Simulation summary

Task: estimate the PBEsol result for the (110) surface of Nb4Ru5Co (C2/m) (11.9 Å film).
Answer: theoretical VBM–CBM gap 0.00 eV

Task: estimate the HSEsol result for Br substituting for Te (site 2 of 5) in TiPt4Se5Te5 (P3m1) (1 in 15).
Answer: total magnetization of the cell 0.545 μ_B and largest on-site spin moment 0.083 μ_B

Task: estimate the LDA result for KAuSe (Cmcm) (remark: doubtful: it includes the strain energy of another functional's geometry).
Answer: enthalpy of formation -0.63 eV/atom

Task: estimate the r2SCAN result for MoPt2Si2Ge (Pmc21).
Answer: density of states within about 0.4 eV of the Fermi energy 0.220 states/eV per atom

Task: estimate the SOGGA result for the Al_{Mn} defect in Na2MnSnSe4 (I-4) (1/4 substitution) (remark: doubtful: it relaxed to a cell whose proportions differ from the given one's by over 8%).
Answer: theoretical largest spacing between adjacent energy levels near the Fermi level 0.335 eV and theoretical energy gap between occupied and unoccupied states 0.000 eV

Q: What does r2SCAN+rVV10 give for the (010) surface plane of Cd3Zn2Se2Te3 (Imm2) (8.7 Å slab)?
A: The ionization potential (IP) is 5.41 eV.

Q: What does vdW-DF3-opt2 give for a sheet of NiS2 (P21/c) (2-layer slab)?
A: The theoretical VBM–CBM gap is 0.41 eV.
In experiments on bulk NiS2 (vaesite, Pa-3), the band gap is 0.27 eV (300 K, approximate value).

Q: What does PET-OMAD-S (machine-learned potential) give for Mg3Si2 (P4/mbm)?
A: The mean atomic volume is 18.9 A^3/atom.

Q: What does optB88-vdW give for the neutral V_{Sn} defect (site 2 of 3) in Ba2Pd3AuSn4 (P-4m2) (pure-element reservoirs, 30-atom supercell) (remark: doubtful: it includes the strain energy of another functional's geometry)?
A: The formation enthalpy is 1.68 eV.

Task: estimate the SevenNet-l3i5 (machine-learned potential) result for the neutral V_{Cd} defect (site 2 of 4) in Cd4Zn2S5Te (Cm) (pure-element reservoirs, 24-atom supercell).
Answer: formation enthalpy 2.69 eV

Task: estimate the PBEsol result for the (001) surface of Mg5Pt6Al (Immm) (6.2 Å film).
Answer: surface energy 1.54 J/m2

Q: What does PBEsol give for InGaAs2 (P-4m2)?
A: The mean atomic volume is 25.4 A^3/atom.

Task: estimate the MEAM (force field) result for VNi8 (I4/mmm).
Answer: mean atomic volume 11.4 A^3/atom

Task: estimate the PET-OMAD-S (machine-learned potential) result for the (10-10) surface plane of AuBi2Sb (R-3m) (6.2 Å slab).
Answer: surface energy 0.46 J/m2

Q: What does HSE06 give for the (001) surface of RbSnCl3 (P21/m) (7.8 Å film)?
A: The ionization potential (IP) is 6.29 eV.

Task: estimate the r2SCAN+SOC result for the Zn_{Cu} defect in rhombohedral LaCuO3 (1/8 substitution) (remark: doubtful).
Answer: energy of substitution -1.11 eV

Task: estimate the r2SCAN result for the neutral V_{K} defect in RbKLi2Se2 (P4mm) (48-site supercell).
Answer: mean outward NN displacement Δr around the defect -0.054 Å and maximum displacement of a host atom from its unrelaxed position 0.214 Å

Task: estimate the r2SCAN result for the (001) surface plane of Ta4WC5 (I4/mmm) (11.0 Å slab).
Answer: density of states within about 0.2 eV of the Fermi energy 0.336 states/eV per atom

Task: estimate the BEEF-vdW result for the neutral V_{Sb} defect in AuSn3Sb2 (I4/mmm) (30-site supercell).
Answer: density of states within about 0.4 eV of the Fermi energy 0.464 states/eV per atom

Task: estimate the AM05 result for the Pb_{Cu} defect in Cu2In2S3Te (C2) (1/8 substitution) (remark: doubtful: it includes the strain energy of another functional's geometry).
Answer: energy of substitution 1.05 eV

Task: estimate the HSE06 result for Ra2GeO4 (I4/mmm).
Answer: mean atomic volume 15.8 A^3/atom

Q: What does vdW-DF-C09 give for a (001) film of SrCo4Ge6 (about 8 Å thick, orientation given in the ordered crystal's axes, with tin in place of the outermost germanium)?
A: The theoretical VBM–CBM gap is 0.00 eV.

Task: estimate the mBEEF result for the (110) surface plane of GaAlGe (F-43m) (6.6 Å slab).
Answer: theoretical VBM–CBM gap 0.00 eV

Q: What does PBEsol give for CaPb (P4/mmm) (remark: doubtful)?
A: The mean carrier speed at the Fermi energy is 9.253 10⁵ m/s.